{"compound": "gas-phase reaction NbO(NH2)3 → NbO(NH2)2 + NH2", "method": "a collision-limit estimate on PBE0-D3(BJ)", "remark": "not checked against measurements", "log10 of the upper-bound first-order rate constant (s⁻¹) in the high-pressure limit at 200 °C": -24.3, "log10 of the upper-bound first-order rate constant (s⁻¹) in the high-pressure limit at 300 °C": -17.0, "log10 of the upper-bound first-order rate constant (s⁻¹) in the high-pressure limit at 400 °C": -11.9}
{"compound": "MoO₂I₂_ads on molybdenum (321)", "method": "detailed balance with unit sticking on optB88-vdW//rev-vdW-DF2", "remark": "the same calculation in rev-vdW-DF2 missed its lab check on binding energies", "log10 of the rate constant for desorption in s⁻¹ at 200 °C": -54.6, "log10 of the rate constant for desorption in s⁻¹ at 300 °C": -41.9, "log10 of the rate constant for desorption in s⁻¹ at 400 °C": -33.0}
{"compound": "dual cation-doped m-ZrO₂ (P21/c) with Gd on 12.5% and Ti on 6.25% of cation sites and charge-compensating vacancies on 3.12% of O sites", "system": "fully relaxed, single Zr₂₆Gd₄Ti₂O₆₂ SQS", "method": "r2SCAN+rVV10", "remark": "not checked against measurements", "tr(ε_∞)/3": 4.83}
{"compound": "non-crystalline Ga₂O₃", "system": "Ga atom (neighbours O at 1.86, 1.88 and 1.89 Å; nearest metal Ga at 2.92 Å; 1.85 Å from the defect) with the most spin in its sphere at an O vacancy (charge +1; the missing O was bonded to 3 Ga; nearest metals Ga at 1.8 Å, Ga at 1.8 Å, Ga at 1.9 Å, Ga at 3.4 Å and Ga at 3.5 Å)", "method": "HSE06 on r2SCAN geometries", "remark": "not checked against measurements; a learned potential made the glass; this method's Ga and In couplings were 30 to 70% too small in two measured radicals; the isotropic part lacks core polarization; this form is never the stable one in HSE06", "⁶⁹Ga isotropic hyperfine coupling constant [MHz]": 2562, "smallest-magnitude ⁶⁹Ga A-tensor principal value [MHz]": 2485, "intermediate-magnitude principal component of the gallium-69 hyperfine interaction [MHz]": 2486, "⁶⁹Ga HFC tensor principal value of greatest magnitude [MHz]": 2716}
{"compound": "surface-hydroxylated α-Al₂O₃(0001) with bridge-bonded OH at an areal density of 15.3 nm⁻²", "system": "band of the Al-O stretch of OH bonded to two Al (mixed with the motion of the slab's own bonds; one mode per cell) at the reacting site after the step O-H* + SiMe3Cl → O-SiMe3* + HCl, supercell cross-section 1.4 nm²", "method": "r2SCAN+rVV10", "remark": "the product may have lower forms", "average length of the stretching bonds [Å]": 1.805, "Cartesian spring constant between the bonded atoms along the internuclear axis [eV/Å²]": 11.2}
{"compound": "gaseous MoCp2(OH)", "system": "name: bis(cyclopentadienyl)(hydroxo)molybdenum", "method": "binary-encounter-Bethe (BEB) theory on Hartree-Fock orbitals with an ωB97M-V threshold", "remark": "not checked against measurements; Hartree-Fock's electronic state may differ from DFT's", "total electron impact ionisation cross-section at 50 eV [Å²]": 27.1, "total electron impact ionisation cross-section at 70 eV [Å²]": 28.7, "total electron impact ionisation cross-section at 100 eV [Å²]": 28.0, "total electron impact ionisation cross-section at 200 eV [Å²]": 22.4, "total electron impact ionisation cross-section at 500 eV [Å²]": 13.2, "total electron impact ionisation cross-section at 1000 eV [Å²]": 8.04}
{"compound": "CH₃C(O)OOH + GeF₂(SiH₃)₂ → CH₃COOH + GeF₂(SiH₃)(OSiH₃) (in water)", "system": "purely implicit solvation in pure water, undissociated molecules at 1 M", "method": "LC-ωPBE-D3(BJ)/SMD//B3LYP-D4", "remark": "checked against only a few measurements", "ΔG at 25 °C [kJ mol⁻¹]": -447.9}
{"compound": "amorphous Si3N4 with 4.3 NH2 and 4.3 NH per nm²", "system": "reaction N-H* + Hf(NMe2)4 → N-Hf(NMe2)3* + HNMe2 (first ligand exchange), periodic surface cell, 1.16 nm²", "method": "ωB97M-V//r2SCAN+rVV10", "remark": "r2SCAN+rVV10 missed its lab check on barriers; its edge-sharing tetrahedra may be unusually reactive; one patch of a glass that a learned potential made", "apparent activation energy (TS relative to the separated reactants) [eV]": -0.77, "reverse activation barrier measured from the adsorbed final state [eV]": 0.86, "overall activation energy, largest rise from any state to a later one, with desorption included [eV]": 0.78}
{"compound": "dinickel silicide(101) surface", "space_group": "Pnma", "system": "outer planes as cut: Si/Ni/Ni/Si at depths of 0.0/0.3/1.1/1.4 Å, axes: 5.0 × 3.7 × 7.0 Å", "method": "optB88-vdW//rev-vdW-DF2", "remark": "not checked against measurements", "work function [eV]": 4.68, "observed": "Ni2Si (Pnma): work function 4.9 eV"}
{"compound": "non-crystalline InGaZnO₄ formed by cooling at 270 kelvin per picosecond", "system": "O atom (bonded to 2 In and 2 Zn; to 1 In, 1 Ga and 1 Zn without the defect; 3.52 Å from the defect) at interstitial H (charge -1; as a hydroxyl; nearest metals In at 2.5 Å, In at 2.5 Å, In at 2.8 Å, Zn at 2.8 Å and In at 3.0 Å)", "method": "r²SCAN", "remark": "not checked against measurements; a learned potential made the glass; metals trap two of the electrons, and in HSE06 such forms are almost never as stable as charge +1; without the cell's charged background, about 0.2 eV higher per unit of positive charge; with the core hole its sign may differ", "ΔE_B(O 1s, initial state) with respect to the pristine-film O average [eV]": 0.00, "initial-state ΔBE(O 1s) vs. the same atom without the defect [eV]": 0.01}
{"compound": "non-polar orthorhombic (Pbcn) HfO2 with Lu on 12.5% of the cation sites and Nb on 12.5% of the cation sites", "system": "stress-free, one quasi-random Hf24Lu4Nb4O64 cell", "method": "PBEsol", "remark": "not checked against measurements", "energy difference from the polar Pca2_1 phase, E − E(Pca2_1) [meV per formula unit]": 48.1}
{"compound": "amorphous In-Ga-Zn oxide (In:Ga:Zn = 3:1:2)", "system": "nearest metal to an H on metal at an O vacancy holding one H (charge +1)", "method": "LAK on r2SCAN geometries", "remark": "such values missed their lab check, which had only other elements; a learned potential made the glass; some sites aren't minima in HSE06; some sites include a lasting rearrangement of the glass", "9-site mean of the magnitude of C_Q = eQV_zz/h for In-115 where the atom in question is In [MHz]": 203, "lower end of the range of ¹¹⁵In C_Q magnitudes at 9 indium sites [MHz]": 97, "unsigned quadrupolar coupling C_Q of the ¹¹⁵In nucleus, greatest value among 9 sites where the species is In [MHz]": 288, "¹¹⁵In NQCC (C_Q) magnitude scatter (1σ, N = 9 In sites) [MHz]": 63, "size of the quadrupole coupling C_Q of ¹¹⁵In (mean over the 6 sites where it's bonded to 4 O and 1 H) [MHz]": 192, "size of the quadrupole coupling C_Q of ¹¹⁵In (mean over the 3 sites where it's bonded to 5 O and 1 H) [MHz]": 226}
{"compound": "dihafnium silicide", "space_group": "I4/mcm", "system": "silicon self-interstitial", "method": "PBEsol", "remark": "the same calculation in r2SCAN missed its lab check on diffusion in compounds; a lower path may exist", "activation energy for migration within the ab plane [eV]": 1.62, "basal-plane diffusion activation energy Q, E_f + E_m, stoichiometric composition at 300 °C [eV]": 6.13, "basal-plane migration barrier relative to the lowest metastable state on the path [eV]": 1.62}
{"compound": "Mo3Si", "space_group": "Pm-3n", "method": "r²SCAN", "remark": "not checked against measurements", "bulk ballistic conductance per unit area along [101̄] at 300 K [×10¹⁵ S/m²]": 0.781}
{"compound": "one Ca atom on a perfect, vacancy-free 1T-PtSe₂ ML sheet (freestanding)", "method": "rev-vdW-DF2 on r2SCAN+rVV10 geometries", "remark": "not checked against measurements; may not be converged", "E_b for penetration through the sheet, from the landing site [eV]": 2.00}
{"compound": "hydroxylated m-ZrO₂(1̄11) surface (4.5 bridging OH/nm²)", "system": "reaction C4H12NSi* + H2 → C4H13NSi + H* at a full inhibitor layer of bis(dimethylamino)dimethylsilane (bound by SiMe2(NMe2)2 + H* → SiC4H12N* + C2H7N; 2.3 per nm²), simulation cell cross-section 1.33 nm²", "method": "optB88-vdW//r2SCAN+rVV10", "remark": "r2SCAN+rVV10 missed its lab check on layers' densities and losses", "ΔE_rxn (separated reactants → separated products) [eV]": 2.26}